When MgZnO2 (Pmc21) with W on 12.5% of the Zn sites (2.6×10²¹ cm⁻³) (ordered alloy, periodic array of neutral dopants, at the undoped r2SCAN lattice, site symmetry m, no spin-orbit coupling) is calculated with DFT-r2SCAN (remark: not checked against measurements; the host is distorted throughout the cell; another form is close in energy, and other methods may prefer it; the valence band edge is ill-defined), the mean energy of the lowest minority-spin W d level in the conduction band (above the valence band edge) is 4.92 eV, the bottom of the lowest minority-spin W d level in the conduction band (above the valence band edge) is 4.24 eV, the top of the lowest minority-spin W d level in the conduction band (above the valence band edge) is 5.72 eV, the filling of the lowest minority-spin W d level in the conduction band is 0.0 % and the share on W of the lowest minority-spin W d level in the conduction band is 60 %.